[HSE06 on r2SCAN geometries] amorphous InGaZnO4, O atom (bonded to 1 In, 1 Ga and 1 Zn; 3.44 Å from the defect) at an O vacancy holding one H (charge +1; as H on metal; the missing O was bonded to 3 In; nearest metals In at 2.0 Å, In at 2.1 Å, In at 2.3 Å, Zn at 3.1 Å and In at 3.1 Å) (remark: such values missed their lab check; a learned potential made the glass): ¹⁷O quadrupole coupling constant (C_Q) = 5.37 MHz